Ge4SeS3 [No. 2], tantalum on the germanium site, atomically ordered alloy, substitution at the 2i Wyckoff site, 3 neighbouring S atoms, average site–S distance 2.44 Å | DD-RSH-CAM | dNN(Ta–S) at q = +3: 2.26 Å | magnitude of the Ta displacement from its lattice site for defect charge +3: 0.78 Å | dNN(Ta–S) at q = +2: 2.35 Å | magnitude of the Ta displacement from its lattice site for defect charge +2: 0.61 Å | dNN(Ta–S) at q = +1: 2.39 Å | magnitude of the Ta displacement from its lattice site for defect charge +1: 0.75 Å